## a-InGaZnO4 (low density, 5.53 g/cc), O atom (bonded to 2 In and 1 Ga; 3.26 Å from the defect) at interstitial H (charge -1; as a hydroxyl; nearest metals In at 2.6 Å, In at 2.7 Å, In at 2.9 Å, Ga at 3.1 Å and In at 3.3 Å)
r2SCAN results
remark: not checked against measurements; a learned potential made the glass; metals trap two of the electrons, and in HSE06 such forms are almost never as stable as charge +1; without the cell's charged background, about 0.2 eV higher per unit of positive charge; with the core hole its sign may differ
initial-state ΔBE(O 1s) vs. the O mean in the defect-free film: -0.43 eV
initial-state O 1s core-level binding energy shift relative to the same atom in the defect-free structure: -0.35 eV